## ZrNi<sub>2</sub>Ge [P6<sub>3</sub>/mmc, #194]
LDA results
density of states within about 0.2 eV of the Fermi level: 0.692 states/eV per atom

## Na<sub>2</sub>H<sub>2</sub>ClF<sub>3</sub> [Pm, #6], +4.5% biaxial strain in (001), no Poisson relaxation
MACE-MPA-0 (machine-learned potential) results
energy relative to the unstrained cell: 8.205 meV/atom
mean in-plane stress, positive in tension: 1.706 GPa

## TaRu<sub>3</sub>Ga<sub>2</sub> [P4/mmm, #123]
MS-B86bl results
remark: doubtful
density of states within about 0.2 eV of the Fermi level: 0.345 states/eV per atom

## dehydroxylated pyrophyllite (Al<sub>2</sub>Si<sub>4</sub>O<sub>11</sub>) [P-1, #2]
LDA results
calculated band gap: 4.2 eV

## Si<sub>5</sub>C<sub>3</sub> [I-42m, #121]
r²SCAN results
calculated band gap: 0.4 eV

## Y<sub>3</sub>InO [Pm-3m, #221]
BEEF-vdW results
lowest optical phonon at the zone centre (negative if imaginary): 110.7 cm⁻¹

## TiRu<sub>2</sub>RhAl<sub>2</sub> [Cmmm, #65], +1.2% [010] uniaxial strain
HSE06 results
volume: 14 Å³ per atom

## ordered Sn<sub>0.25</sub>Ge<sub>0.75</sub>S<sub>2</sub> [C2/m, #12]
rVV10 results
remark: doubtful
hole mass (harmonic mean over directions): 0.885 m_e